Calculated properties

amorphous In-Ga-Zn oxide (In:Ga:Zn = 10:1:1), O atom (bonded to 3 In; 3.04 Å from the defect) at an O vacancy holding two H (charge +2; as one H on metal and a hydroxyl; the missing O was bonded to 3 In and 1 Zn; nearest metals In at 1.9 Å, In at 2.3 Å, Zn at 2.6 Å, In at 2.8 Å and In at 3.4 Å) by LAK on r²SCAN geometries (remark: such values missed their lab check; a learned potential made the glass) => ¹⁷O C_Q 3.40 MHz
amorphous In-Ga-O with In:Ga = 1:2, O atom (bonded to 1 In and 2 Ga; 2.88 Å from the defect) at an O vacancy holding one H (charge +1; as H on metal; the missing O was bonded to 2 In and 2 Ga; nearest metals Ga at 1.8 Å, Ga at 2.2 Å, In at 2.3 Å, In at 2.7 Å and Ga at 3.5 Å) by DFT (r2SCAN) (remark: not checked against measurements; a learned potential made the glass; includes a lasting rearrangement of the glass; without the cell's charged background, about 0.2 eV higher per unit of positive charge; with the core hole its sign may differ) => initial-state chemical shift of the O 1s binding energy from its mean in the defect-free film -0.04 eV, initial-state O 1s core-level binding energy shift relative to the same atom in the defect-free structure 0.37 eV
yttrium-doped TiO2 anatase with interstitial lithium (2 Y in place of Ti and 2 Li_int in 8 formula units), energetically most favorable arrangement found, stress-free (P-1), referred to the ideal anatase cell with a ≤ b by DFT (LDA) (remark: the same calculation in PBEsol on the r2SCAN+rVV10 structure missed its lab check; the anatase cell is partly reconstructed) => optical dielectric constant along the a axis 5.97, ε∞ along b 5.52, optical permittivity ε∞ along c 5.39
gas-phase reaction BCl2 → BCl + Cl by r²SCAN-D4//PBE0-D3(BJ) (remark: not checked against measurements) => BDE at 298 K 380.8 kJ mol⁻¹
methylated a-SiO2 (SiOCH model) with 2.8 Si-CH3 and 1.4 OH per nm², benzaldehyde adsorbed, 1.45 nm² surface unit cell by r²SCAN+rVV10 (remark: a lower, reacted state exists; one patch of a glass that a learned potential made; the slab may have a lower form) => dipole moment change per cell upon adsorption (positive end outward = positive) 0.23 e Å, ZPE correction to the adsorption energy 0.05 eV, adsorption entropy from harmonic vibrational frequencies at 250 °C and 1 bar -181 J/(mol K)
a-Al2O3 with a surface OH coverage of 7.2 per nm², reaction [C6H5S]* + Mo(CO)6 → [C6H5S]Mo(CO)5* + CO at a full inhibitor layer of benzenethiol (bound by PhSH + OH* → C6H5S* + H2O; 2.7 per nm²), less one molecule per cell,, 1.11 nm² slab cell, gas phase at 10 Pa by transition-state theory on ωB97M-V//r²SCAN+rVV10 (remark: not checked against measurements; one patch of a glass that a learned potential made; the slab has a lower form; with estimated vibrations) => log₁₀ of the net reaction rate per surface site (s⁻¹) at 150 °C, side reactions ignored -4.4, log₁₀ of the net reaction rate per surface site (s⁻¹) at 250 °C, side reactions ignored -3.7, log₁₀ of the net reaction rate per surface site (s⁻¹) at 350 °C, side reactions ignored -3.2
amorphous InGaZnO4 of low density (4.75 g/cm³), In atom (neighbours O at 2.10, 2.11, 2.15, 2.17 and 2.29 Å; nearest metal Zn at 3.02 Å; 2.97 Å from the defect) at interstitial H (charge +1; as a hydroxyl; nearest metals Ga at 2.5 Å, In at 2.8 Å, In at 2.9 Å, In at 3.0 Å and In at 3.0 Å) by HSE06 ΔSCF on r²SCAN geometries (remark: not checked against measurements; a learned potential made the glass; includes a lasting rearrangement of the glass; without the cell's charged background, about 0.2 eV higher per unit of positive charge) => In 3d chemical shift in binding energy, referenced to the average of all In sites in the defect-free film 0.53 eV
single gas-phase pair of neutral O and Ir atoms, lowest-lying state found, measured from the free-atom dissociation limit by scalar-relativistic r²SCAN (remark: not checked against measurements; lacks spin-orbit coupling, which matters here) => interaction energy at a separation of 1.4 Å -1.961 eV, interaction energy at a separation of 1.5 Å -4.101 eV